optB88-vdW//rev-vdW-DF2 predicts that cyclo[C(CH2)CCCCHCH]* + O* → cyclo[C(CH)CCCCHCH]* + OH* on Ru(10-15) (remark: not checked against measurements) has a reaction energy (each species adsorbed separately) of 0.54 eV.
RPBE//r2SCAN+rVV10 predicts that the reaction O-Ru(EtCp)* + O3 → O-Ru(EtCpO3)* (oxidant's insertion; following O-H* + Ru(EtCp)(dmpd) → O-Ru(EtCp)* + Hdmpd; the grafted Ru is bonded to one O and one OH of the surface; dmpd = 2,4-dimethylpentadienyl) on alpha-cristobalite SiO2 (101) surface, single silanol coverage 4.9 /nm² (1.63 nm² supercell) (remark: not checked against measurements) has a reaction energy (from the separated reactants to the product) of -0.14 eV.
optB88-vdW//r2SCAN+rVV10 gives the reaction [C6H5N]H* + GaCl3 → [C6H5N]GaCl2* + HCl at a full inhibitor layer of aniline (bound by aniline → C6H6N* + ½ H2; 2.6 per nm²) on clean Mo(110) (surface cell area 1.54 nm²) (remark: not checked against measurements) a reaction energy (from the separated reactants to the separated products) of 0.50 eV.
rev-vdW-DF2//r2SCAN+rVV10 predicts that the reaction HfI4 → HfI3* + I* at a full inhibitor layer of butanethiol (bound by BuSH → C4H9S* + ½ H2; 6.1 per nm²), less one molecule per cell, on clean Cu(111) (surface cell area 1.48 nm²) (remark: not checked against measurements; includes a rearrangement of the surface; the inhibitors move aside, over an unknown barrier) has a reaction energy (from the separated reactants to the adsorbed products) of 0.09 eV.